Relaxed structures from a DFT study of Pt(CH3)3Cp adsorbed on Pt(111)

They can include metastable forms and reference structures, such as a clean host or a free molecule. Learned potentials proposed many of the starting structures, and made any amorphous part.

A slab (C8H14Pt77), relaxed in rev-vdW-DF2 with the first 38 atoms held:
99
Lattice="12.1874 0 0 -6.0937 10.5546 0 0 0 27.5" pbc="T T F"
Pt 0 0 6
Pt 4.811 0.555 6
Pt 9.622 1.111 6
Pt 2.245 1.667 6
Pt 7.056 2.222 6
Pt -0.321 2.777 6
Pt 4.49 3.333 6
Pt 9.301 3.889 6
Pt 1.924 4.444 6
Pt 6.735 5 6
Pt -0.641 5.555 6
Pt 4.169 6.111 6
Pt -3.207 6.666 6
Pt 1.604 7.222 6
Pt 6.414 7.777 6
Pt -0.962 8.333 6
Pt 3.849 8.888 6
Pt -3.528 9.444 6
Pt 1.283 9.999 6
Pt 3.207 0.37 8.283
Pt 8.018 0.926 8.283
Pt 0.641 1.481 8.283
Pt 5.452 2.037 8.283
Pt 10.263 2.592 8.283
Pt 2.886 3.148 8.283
Pt 7.697 3.703 8.283
Pt 0.321 4.259 8.283
Pt 5.132 4.814 8.283
Pt -2.245 5.37 8.283
Pt 2.566 5.925 8.283
Pt 7.377 6.481 8.283
Pt 0 7.036 8.283
Pt 4.811 7.592 8.283
Pt -2.566 8.147 8.283
Pt 2.245 8.703 8.283
Pt -5.132 9.258 8.283
Pt -0.321 9.814 8.283
Pt 4.49 10.369 8.283
Pt 1.607 0.193 10.539
Pt 6.416 0.728 10.54
Pt 11.232 1.291 10.536
Pt 3.852 1.85 10.543
Pt 8.658 2.395 10.54
Pt 6.093 3.515 10.539
Pt -1.284 4.061 10.529
Pt 8.341 5.179 10.541
Pt 5.782 6.294 10.529
Pt -1.605 6.85 10.532
Pt -4.166 7.966 10.538
Pt 5.456 9.07 10.54
Pt -1.918 9.627 10.539
Pt 2.888 10.175 10.542
Pt 1.299 2.989 10.579
Pt 3.521 4.627 10.561
Pt 0.967 5.737 10.565
Pt 3.2 7.402 10.559
Pt 0.658 8.489 10.575
Pt 0.014 0.007 12.839
Pt 4.821 0.558 12.839
Pt 9.628 1.11 12.837
Pt 2.261 1.658 12.84
Pt 7.065 2.222 12.838
Pt -0.323 2.766 12.825
Pt 4.513 3.326 12.837
Pt 9.29 3.882 12.833
Pt 6.749 4.998 12.838
Pt -0.692 5.549 12.802
Pt 4.228 6.119 12.803
Pt -3.218 6.677 12.835
Pt 6.433 7.787 12.838
Pt -0.966 8.343 12.83
Pt 3.872 8.903 12.835
Pt -3.524 9.45 12.84
Pt 1.293 10.014 12.838
Pt 1.624 7.224 12.949
Pt 1.937 4.453 12.957
C 1.87 5.093 15.046
C 1.761 6.596 15.05
H 2.633 7.195 15.335
H 2.813 4.626 15.36
C 0.576 4.596 15.548
H 0.296 3.543 15.596
C 0.434 6.91 15.564
C -0.322 5.696 15.669
H 0.026 7.916 15.661
H -1.389 5.627 15.873
Pt 1.078 5.685 17.501
H 2.429 3.591 18.339
H 3.441 6.325 18.339
H 0.665 3.313 18.549
H -1.242 6.126 18.526
H 2.357 7.753 18.508
C 1.483 4.034 18.685
C 2.455 6.673 18.683
H -0.236 7.614 18.72
C -0.26 6.522 18.815
H 1.573 4.307 19.744
H -0.011 6.223 19.84
H 2.345 6.458 19.753

A slab (C8H14Pt77), relaxed in rev-vdW-DF2 with the first 38 atoms held:
99
Lattice="12.1874 0 0 -6.0937 10.5546 0 0 0 27.5" pbc="T T F"
Pt 0 0 6
Pt 4.811 0.555 6
Pt 9.622 1.111 6
Pt 2.245 1.667 6
Pt 7.056 2.222 6
Pt -0.321 2.777 6
Pt 4.49 3.333 6
Pt 9.301 3.889 6
Pt 1.924 4.444 6
Pt 6.735 5 6
Pt -0.641 5.555 6
Pt 4.169 6.111 6
Pt -3.207 6.666 6
Pt 1.604 7.222 6
Pt 6.414 7.777 6
Pt -0.962 8.333 6
Pt 3.849 8.888 6
Pt -3.528 9.444 6
Pt 1.283 9.999 6
Pt 3.207 0.37 8.283
Pt 8.018 0.926 8.283
Pt 0.641 1.481 8.283
Pt 5.452 2.037 8.283
Pt 10.263 2.592 8.283
Pt 2.886 3.148 8.283
Pt 7.697 3.703 8.283
Pt 0.321 4.259 8.283
Pt 5.132 4.814 8.283
Pt -2.245 5.37 8.283
Pt 2.566 5.925 8.283
Pt 7.377 6.481 8.283
Pt 0 7.036 8.283
Pt 4.811 7.592 8.283
Pt -2.566 8.147 8.283
Pt 2.245 8.703 8.283
Pt -5.132 9.258 8.283
Pt -0.321 9.814 8.283
Pt 4.49 10.369 8.283
Pt 1.605 0.181 10.533
Pt 6.414 0.735 10.534
Pt 11.227 1.306 10.539
Pt 3.847 1.84 10.535
Pt 8.669 2.411 10.54
Pt 1.283 2.957 10.534
Pt 6.096 3.511 10.539
Pt 3.533 4.626 10.535
Pt 8.344 5.177 10.534
Pt 5.775 6.292 10.534
Pt -4.167 7.96 10.536
Pt 5.451 9.069 10.533
Pt 2.89 10.183 10.537
Pt -1.26 4.112 10.588
Pt 0.965 5.743 10.562
Pt -1.593 6.85 10.562
Pt 3.188 7.402 10.568
Pt 0.638 8.497 10.595
Pt -1.908 9.604 10.568
Pt -0.003 0.007 12.834
Pt 4.812 0.576 12.835
Pt 9.634 1.124 12.837
Pt 2.248 1.661 12.836
Pt 7.066 2.227 12.839
Pt -0.312 2.781 12.839
Pt 4.509 3.324 12.835
Pt 9.308 3.894 12.836
Pt 1.959 4.394 12.812
Pt 6.742 4.993 12.834
Pt 4.219 6.09 12.837
Pt -3.251 6.655 12.811
Pt 6.408 7.785 12.837
Pt 3.869 8.901 12.831
Pt -3.568 9.467 12.837
Pt 1.295 10.019 12.807
Pt 1.695 7.171 12.931
Pt -1.052 8.367 12.933
Pt -0.615 5.6 12.968
C -0.247 6.447 14.898
C 1.21 6.81 15.022
C -0.973 7.762 15.026
H 1.932 6.049 15.336
H -2.024 7.775 15.337
H -0.629 5.571 15.454
C 1.278 8.179 15.565
C -0.012 8.744 15.561
H 2.207 8.724 15.728
H -0.243 9.797 15.722
Pt 0.151 7.443 17.421
H 2.457 6.583 18.213
H -1.79 8.939 18.242
H -1.689 5.897 18.438
H -0.097 5.063 18.486
H 2.323 8.36 18.511
H -0.212 9.783 18.484
C 1.823 7.389 18.612
C -0.759 8.841 18.612
C -0.622 6.009 18.691
H 1.563 7.189 19.657
H -0.755 8.525 19.66
H -0.525 6.253 19.757

A slab (C8H14Pt77), relaxed in rev-vdW-DF2 with the first 38 atoms held:
99
Lattice="12.1874 0 0 -6.0937 10.5546 0 0 0 27.5" pbc="T T F"
Pt 0 0 6
Pt 4.811 0.555 6
Pt 9.622 1.111 6
Pt 2.245 1.667 6
Pt 7.056 2.222 6
Pt -0.321 2.777 6
Pt 4.49 3.333 6
Pt 9.301 3.889 6
Pt 1.924 4.444 6
Pt 6.735 5 6
Pt -0.641 5.555 6
Pt 4.169 6.111 6
Pt -3.207 6.666 6
Pt 1.604 7.222 6
Pt 6.414 7.777 6
Pt -0.962 8.333 6
Pt 3.849 8.888 6
Pt -3.528 9.444 6
Pt 1.283 9.999 6
Pt 3.207 0.37 8.283
Pt 8.018 0.926 8.283
Pt 0.641 1.481 8.283
Pt 5.452 2.037 8.283
Pt 10.263 2.592 8.283
Pt 2.886 3.148 8.283
Pt 7.697 3.703 8.283
Pt 0.321 4.259 8.283
Pt 5.132 4.814 8.283
Pt -2.245 5.37 8.283
Pt 2.566 5.925 8.283
Pt 7.377 6.481 8.283
Pt 0 7.036 8.283
Pt 4.811 7.592 8.283
Pt -2.566 8.147 8.283
Pt 2.245 8.703 8.283
Pt -5.132 9.258 8.283
Pt -0.321 9.814 8.283
Pt 4.49 10.369 8.283
Pt 1.614 0.182 10.53
Pt 6.423 0.739 10.542
Pt 3.852 1.852 10.535
Pt 6.097 3.514 10.538
Pt 3.522 4.62 10.539
Pt 8.337 5.185 10.528
Pt 0.961 5.737 10.544
Pt 5.769 6.288 10.539
Pt -1.602 6.847 10.539
Pt 3.205 7.404 10.538
Pt -4.167 7.959 10.541
Pt 0.652 8.519 10.541
Pt 5.455 9.064 10.533
Pt -1.914 9.626 10.54
Pt 11.228 1.295 10.566
Pt 8.671 2.396 10.561
Pt 1.257 2.956 10.578
Pt -1.275 4.063 10.56
Pt 2.905 10.206 10.573
Pt 4.824 0.561 12.838
Pt 2.27 1.666 12.825
Pt 7.042 2.236 12.838
Pt 4.489 3.342 12.838
Pt 9.275 3.937 12.806
Pt 1.935 4.46 12.838
Pt 6.73 5.007 12.838
Pt -0.636 5.579 12.838
Pt 4.176 6.11 12.839
Pt -3.199 6.679 12.84
Pt 1.608 7.229 12.841
Pt 6.425 7.76 12.837
Pt -0.954 8.341 12.838
Pt 3.854 8.876 12.828
Pt -3.502 9.438 12.834
Pt 1.28 10.002 12.836
Pt -6.05 10.508 12.806
Pt 9.62 1.128 12.95
Pt -0.326 2.787 12.948
C -0.823 2.402 15.045
C 10.106 1.577 15.052
H 9.156 2.045 15.334
H -0.868 3.451 15.366
C 10.477 0.261 15.549
C 0.244 1.508 15.53
C 11.909 0.187 15.64
H 1.3 1.775 15.576
H 3.703 9.97 15.65
H 6.394 9.841 15.837
Pt 11.246 1.412 17.488
H 0.381 3.534 18.308
H 9.676 3.274 18.364
H 8.827 1.689 18.482
H 1.374 2.053 18.539
H 5.695 9.643 18.459
C 9.767 2.223 18.68
C 0.375 2.493 18.666
H 3.945 9.983 18.743
C 4.963 10.389 18.792
H 0.084 2.469 19.724
H 11.284 0.17 19.81
H 9.999 2.181 19.751

A slab (C8H14Pt77), relaxed in rev-vdW-DF2 with the first 38 atoms held:
99
Lattice="12.1874 0 0 -6.0937 10.5546 0 0 0 27.5" pbc="T T F"
Pt 0 0 6
Pt 4.811 0.555 6
Pt 9.622 1.111 6
Pt 2.245 1.667 6
Pt 7.056 2.222 6
Pt -0.321 2.777 6
Pt 4.49 3.333 6
Pt 9.301 3.889 6
Pt 1.924 4.444 6
Pt 6.735 5 6
Pt -0.641 5.555 6
Pt 4.169 6.111 6
Pt -3.207 6.666 6
Pt 1.604 7.222 6
Pt 6.414 7.777 6
Pt -0.962 8.333 6
Pt 3.849 8.888 6
Pt -3.528 9.444 6
Pt 1.283 9.999 6
Pt 3.207 0.37 8.283
Pt 8.018 0.926 8.283
Pt 0.641 1.481 8.283
Pt 5.452 2.037 8.283
Pt 10.263 2.592 8.283
Pt 2.886 3.148 8.283
Pt 7.697 3.703 8.283
Pt 0.321 4.259 8.283
Pt 5.132 4.814 8.283
Pt -2.245 5.37 8.283
Pt 2.566 5.925 8.283
Pt 7.377 6.481 8.283
Pt 0 7.036 8.283
Pt 4.811 7.592 8.283
Pt -2.566 8.147 8.283
Pt 2.245 8.703 8.283
Pt -5.132 9.258 8.283
Pt -0.321 9.814 8.283
Pt 4.49 10.369 8.283
Pt 1.615 0.183 10.534
Pt 11.231 1.285 10.533
Pt 3.854 1.853 10.525
Pt 8.659 2.401 10.539
Pt 1.286 2.964 10.533
Pt 6.094 3.514 10.535
Pt -1.278 4.064 10.525
Pt 3.529 4.628 10.54
Pt 8.344 5.179 10.537
Pt 5.775 6.297 10.532
Pt -4.16 7.958 10.541
Pt 5.461 9.069 10.519
Pt 6.431 0.717 10.582
Pt 0.976 5.761 10.582
Pt -1.592 6.858 10.552
Pt 3.185 7.399 10.579
Pt 0.651 8.515 10.579
Pt -1.911 9.614 10.555
Pt 2.864 10.179 10.577
Pt 0.023 0.009 12.838
Pt 4.769 0.605 12.806
Pt 9.667 1.15 12.825
Pt 2.248 1.665 12.838
Pt 7.064 2.274 12.841
Pt -0.297 2.771 12.836
Pt 4.505 3.343 12.844
Pt 9.302 3.89 12.838
Pt 1.947 4.399 12.84
Pt 6.748 5.008 12.84
Pt -0.667 5.497 12.802
Pt 4.224 6.084 12.831
Pt -3.22 6.655 12.836
Pt 6.443 7.774 12.84
Pt 3.944 8.9 12.788
Pt -3.544 9.457 12.839
Pt -1.001 8.325 12.879
Pt 1.652 7.172 12.972
Pt 1.307 10.063 12.966
C -0.341 8.405 14.939
C 0.685 7.328 15.034
C 0.415 9.687 15.027
C 2.006 7.93 15.086
C 1.837 9.399 15.088
H 6.043 0.082 15.292
H 0.446 6.297 15.296
H 2.931 7.431 15.377
H -1.319 8.294 15.428
H 2.626 10.096 15.372
Pt 0.838 8.544 17.167
H -0.844 6.819 18.133
H 3.165 7.906 18.14
H 2.961 9.7 18.131
H -1.18 9.877 18.102
H 6.415 0.317 18.208
H 0.834 6.163 18.216
C 0.199 7.04 18.406
C 2.489 8.739 18.376
C -0.119 9.881 18.392
H 2.21 8.713 19.435
H 0.256 7.323 19.464
H -0.019 9.617 19.452

A slab (C8H14Pt77), relaxed in rev-vdW-DF2 with the first 38 atoms held:
99
Lattice="12.1874 0 0 -6.0937 10.5546 0 0 0 27.5" pbc="T T F"
Pt 0 0 6
Pt 4.811 0.555 6
Pt 9.622 1.111 6
Pt 2.245 1.667 6
Pt 7.056 2.222 6
Pt -0.321 2.777 6
Pt 4.49 3.333 6
Pt 9.301 3.889 6
Pt 1.924 4.444 6
Pt 6.735 5 6
Pt -0.641 5.555 6
Pt 4.169 6.111 6
Pt -3.207 6.666 6
Pt 1.604 7.222 6
Pt 6.414 7.777 6
Pt -0.962 8.333 6
Pt 3.849 8.888 6
Pt -3.528 9.444 6
Pt 1.283 9.999 6
Pt 3.207 0.37 8.283
Pt 8.018 0.926 8.283
Pt 0.641 1.481 8.283
Pt 5.452 2.037 8.283
Pt 10.263 2.592 8.283
Pt 2.886 3.148 8.283
Pt 7.697 3.703 8.283
Pt 0.321 4.259 8.283
Pt 5.132 4.814 8.283
Pt -2.245 5.37 8.283
Pt 2.566 5.925 8.283
Pt 7.377 6.481 8.283
Pt 0 7.036 8.283
Pt 4.811 7.592 8.283
Pt -2.566 8.147 8.283
Pt 2.245 8.703 8.283
Pt -5.132 9.258 8.283
Pt -0.321 9.814 8.283
Pt 4.49 10.369 8.283
Pt 1.602 0.185 10.539
Pt 6.416 0.74 10.541
Pt 11.236 1.299 10.541
Pt 3.85 1.844 10.532
Pt 8.669 2.406 10.54
Pt 6.104 3.517 10.53
Pt -1.275 4.074 10.543
Pt 8.341 5.186 10.536
Pt -1.6 6.849 10.539
Pt -4.176 7.955 10.539
Pt 0.639 8.52 10.528
Pt 5.451 9.072 10.544
Pt -1.929 9.624 10.54
Pt 2.888 10.182 10.539
Pt 1.302 2.986 10.575
Pt 3.531 4.63 10.566
Pt 0.973 5.73 10.56
Pt 5.747 6.29 10.579
Pt 3.215 7.398 10.559
Pt 0.005 0.012 12.841
Pt 4.82 0.544 12.837
Pt 9.63 1.124 12.838
Pt 2.252 1.659 12.831
Pt 7.08 2.222 12.834
Pt -0.322 2.785 12.837
Pt 4.532 3.294 12.803
Pt 9.313 3.898 12.838
Pt 6.758 5.002 12.828
Pt -0.654 5.572 12.837
Pt -3.209 6.678 12.838
Pt 1.577 7.274 12.802
Pt 6.425 7.797 12.838
Pt -0.967 8.344 12.837
Pt 3.854 8.916 12.836
Pt -3.522 9.447 12.839
Pt 1.291 10.017 12.839
Pt 4.165 6.124 12.948
Pt 1.927 4.461 12.953
C 3.644 5.778 15.044
C 2.401 4.928 15.053
H 1.44 5.385 15.316
H 3.572 6.835 15.336
C 2.791 3.635 15.595
C 4.721 4.921 15.573
H 5.77 5.21 15.625
H 2.128 2.777 15.701
C 4.219 3.598 15.725
H 4.813 2.714 15.954
Pt 3.488 4.876 17.505
H 1.74 6.643 18.231
H 4.595 7.127 18.292
H 1.032 5.001 18.444
H 4.239 2.694 18.647
C 1.917 5.628 18.619
H 5.724 5.755 18.567
C 4.686 6.097 18.673
H 2.444 2.833 18.797
C 3.401 3.361 18.889
H 2.13 5.68 19.694
H 4.386 6.07 19.728
H 3.514 3.771 19.899
